First-principles data

amorphous Si$_3$N$_4$ surface terminated with 4.3 NH$_2$ and 4.3 NH groups per nm², band of the scissor of NH2 bonded to Si (4 modes per cell) at the reacting site before the step N-H* + HfCl4 → N-HfCl3* + HCl, 1.2 nm² cell by GGA-PBEsol (remark: not checked against measurements; one small patch, and a learned potential made the glass; rough, from few k-points) → per-cell infrared absorption intensity summed over x and y in the surface plane 95 km/mol